PET-MAD-S 1.6 (machine-learned potential) run on Cs2TiWI6 (space group P-3m1) finished: B_0 = 18 GPa
SevenNet-0 (machine-learned potential) run on HfWN (space group No. 157) finished: B_0 = 260 GPa
vdW-DF-C09 run on Pb₂MnZnO₄ (space group No. 123) (remark: not the ground state; doubtful) finished: electronic density of states near the Fermi level (within about 0.4 eV) = 0.372 states/eV per atom
r2SCAN+D3(BJ) run on Hf₂ZrS₅Se (space group No. 156), -0.75% biaxial strain in the (0001) plane finished: volume per atom = 22.6 Å3/atom
DFT-PBE run on Si, at 1.5 GPa finished: modulus of rigidity (Hill average) = 64.33 GPa, VRH-averaged elastic modulus E = 157.7 GPa, c11 = 161.3 GPa, c12 = 62.94 GPa, c44 = 77.01 GPa [observed: Si (Fd-3m) at ambient pressure: shear modulus 65 GPa (single crystal, approximate), Young's modulus 169 GPa (single crystal, bulk crystal), C11 165.78 GPa (single crystal, 298 K), C44 79 GPa (298 K); Si (diamond, Fd-3m) at ambient pressure: C12 63.9 GPa (300 K)]
DFT-PBEsol run on Ga3AlN4 (space group Cm) finished: volume per atom = 11.1 Å3/atom
PBE+D3(BJ) run on VAsH (space group P3m1), on the lattice of VAsF finished: electronic density of states near the Fermi level (within about 0.2 eV) = 0.454 states/eV per atom
DFT-PBE run on Fe3Al7Ge3 (space group P63/mmc) finished: total magnetic moment per atom = 0.00 Bohr magnetons per atom
DFT-PBEsol run on AgSn₂ (space group No. 225), on the lattice of IrSn2 (remark: doubtful) finished: electronic density of states near the Fermi level (within about 0.2 eV) = 0.450 states/eV per atom, mean Fermi velocity ⟨v_F⟩ = 11.31 10⁵ m/s
HSEsol run on Sn₂Pt₂S₄Te₃Se, freestanding sheet, +1.5% uniaxial strain along a shortest lattice vector (remark: doubtful: the step to a band edge, which was taken from another method's bands, may not hold here) finished: calculated E_g = 0.00 eV
DFT-PBEsol run on TiTaGeSi3 (space group C222), -4.5% biaxial strain in the (010) plane finished: volume per atom = 13.4 Å3/atom
RPBE run on HfMoSi₂C₄ (space group No. 156) finished: calculated E_g = 0.00 eV